First-principles data

Ni3Mg2P (No. 166), neutral antisite P on the Mg sublattice (PMg), 24-atom supercell, elemental reference states / DFT (PBE) / formation energy 0.92 eV